First-principles data

Si substituting for Co at the coincidence interface of B20 CoSi(001) with TiN(001), Γ = 1/0.77 nm⁻² (antisite atoms), 4:9 surface-cell registry, azimuthal rotation 0°, TiN strained -2.4% and -2.4% by r2SCAN meta-GGA (remark: not checked against measurements; an idealized interface, with no sites tried inside the TiN; r2SCAN probably overstates its magnetism; the host has moments that may be an artifact; the interface was relaxed in a higher electronic state) → energy of the solute at its most stable segregation site minus that on a substitutional site in bulk CoSi -1.61 eV